Simulation summary

crystal	symmetry	system	method	lowest zone-center optical phonon frequency (negative if imaginary) [cm-1]
In3GaPSb3	R3m	at 0.5 GPa	DFT (PBEsol)	27.28
NbO2At	Cmcm	-	r2SCAN+D3(BJ)	-167.1